First-principles data

a film of CoGa3 on InGaAs2(110) was studied in r²SCAN with HSE06 band edges (remark: this method failed its lab check), where its n-type Schottky barrier height equals -0.10 eV and its p-type Schottky barrier height equals 0.61 eV.
1L-GaSe in contact with Zr(0001) was studied in r²SCAN+rVV10 with HSE06 band edges (remark: the sheet didn't stay whole; this method failed a lab check: a barrier's change between two contacts, against spectra), where its n-type Schottky barrier height equals 1.682 eV and its p-type Schottky barrier height equals 1.306 eV.
Within r²SCAN with hybrid band edges, GaN covered by a-Al0.8Lu0.2O1.5 (remark: a learned potential made the glass; this method failed a lab check: barrier for electrons) is found to have a conduction band offset (Al0.8Lu0.2O1.5 relative to GaN) of 2.42 eV.
a film of Y on GaP(110) was studied in r²SCAN with HSE06 band edges (remark: this method failed a lab check: a barrier's change between two contacts on one III–V crystal; this method failed a lab check: a barrier's change between two nitrides or other such compounds on Si or Ge), where its n-type Schottky barrier height equals 1.10 eV and its p-type Schottky barrier height equals 1.13 eV.